Calculated properties

GGA-PBEsol run on LiPd2H (I4/mmm) finished: electrical resistivity due to phonon scattering at room temperature along the least resistive direction = 4.08 uOhm cm, ratio of the resistivity along the least conductive direction to that along the most conductive = 1.19, resistivity due to phonon scattering at 77 K, calculated with Ziman's formula = 0.64 uOhm cm, relative temperature coefficient of the electron-phonon resistivity, d(ln ρ)/dT, at room temperature = 0.404 % per K, electron mean free time in the Drude model at room temperature = 25.4 fs, plasma frequency (PBEsol) = 6.69 eV
the Bethe-Salpeter equation (on r2SCAN's bands) run on alpha-LiAlO₂ (R3̄m), gap: G0W0 finished: lowest singlet exciton binding energy from the Bethe–Salpeter equation = 0.779 eV, energy separation from S1 to the first bright excitonic state = 0.000 meV, total oscillator strength of the first bright excitonic transition = 11.27 per nm³, oscillator strength of the first bright exciton along its strongest polarization direction = 16.9 per nm³, energy of the lowest singlet exciton relative to the lowest triplet = 277.7 meV
r²SCAN run on Pb2SiO4 (Cm) finished: high-frequency dielectric constant ε∞ (r2SCAN) = 3.47
optB86b-vdW run on PbGe₂Br₃Cl₃ (P1) finished: magnetic moment = 0.00 μB per atom